Calculated properties

Al₂Ga₂In₂N₅P [C2] was studied in PBEsol, where its energy of mixing from InGaAlN3 and InGaAlP3 in the Pmm2 structure equals 104.5 meV/atom.